DFT results

- Al(CH₃)Cl₂ adsorbate on Al₃Ta(110), Al-terminated: rev-vdW-DF2 adsorption zero-point energy difference, adsorbed minus free state 0 eV, q_ads (Bader) -0.89 e, ΔΦ_ads at an area of 1.4 nm² per adsorbate 0.34 eV, highest adsorbate normal-mode frequency (harmonic approximation) 2998 cm⁻¹